## Mn3GaN (Pm-3m), spins ferromagnetic
DFT (PBE) results
electronic density of states near the Fermi level (within about 0.4 eV): 0.784 states/eV per atom
spin polarization near the Fermi level: -17.66 %
maximum site-projected spin moment: 1.032 Bohr magnetons
experiment: Mn3GaN (cubic, Pm-3m): ordered moment 2.34 μB (for Mn, 4.2 K)

## ordered ScIn0.5Al0.5O3 (#146)
DFT (PBEsol) results
V/N: 11.0 A^3/atom

## HfO8V3 (#71)
SevenNet-l3i5 (machine-learned potential) results
V/N: 10.9 A^3/atom

## ordered Hf0.5Zr0.5N (#123), -0.8% isotropic strain within the (001) plane
DFT (PBEsol) results
strain perpendicular to the (001) plane: 0.334 %